elementary step MoO2* → MoO* + O* on O-covered Mo(110) with 10.7 preadsorbed O atoms per nm², A = 1.12 nm² / rev-vdW-DF2 (remark: the layer has a lower arrangement that the search missed; the barrier may be too high, as the path starts above the reactants' lowest state; the saddle has no imaginary mode on a rigid slab; the layer rearranges into a higher form than its reference, and a lower one may exist; the barrier may be too low, as DFT didn't follow the whole path) / length of the breaking Mo-O bond in the transition state: 2.87 Å / transition-state net Bader charge of the adsorbate: -1.63 e / ZPE correction to the forward barrier: -0.02 eV
decomposition of adsorbed MoO(OH) to adsorbed MoO and OH over the Mo/N-terminated (001) surface of β-Mo2N / rev-vdW-DF2 / length of the breaking Mo-O bond in the transition state: 3.11 Å / abs(ν_imag) at the TS, rigid slab: 158 cm^-1 / transition-state net Bader charge of the adsorbate: -0.96 e / ZPE correction to the forward barrier: -0.01 eV